Formula, Symmetry, Method, Remark, top zone-centre optical mode [cm⁻¹]
monoclinic Cs2BaCd2Se4, C2/m, DFT-PBEsol, without LO-TO splitting, 194
AuCu2NiSn2, C2/m, SevenNet-l3i5 (machine-learned potential), without LO-TO splitting, 198
tetragonal PdNi4, I4/mmm, MEAM (force field), without LO-TO splitting, 295
BaFeCoP2, I-4m2, PET-OMat-S (machine-learned potential), without LO-TO splitting, 461
hexagonal Zr3CoNi2Al3, P-62m, PET-OMat-S (machine-learned potential), without LO-TO splitting, 324
trigonal Sc2Pt3Sn, P-3m1, SevenNet-l3i5 (machine-learned potential), without LO-TO splitting, 206
rhombohedral TiSnPtS6, R3, rVV10, without LO-TO splitting, 318
cubic PtCuAl, F-43m, PET-OMat-S (machine-learned potential), without LO-TO splitting, 257
tetragonal GaAl2AsSb2, I-4m2, DFT-PBEsol, without LO-TO splitting, 344
orthorhombic Sr3PdP4, Immm, SevenNet-0 (machine-learned potential), without LO-TO splitting, 387
hexagonal Mg3Ru2PtSn3, P-62m, SevenNet-0 (machine-learned potential), without LO-TO splitting, 291
Cd5S2SeTe2, Cm, Stillinger-Weber (force field), without LO-TO splitting, 356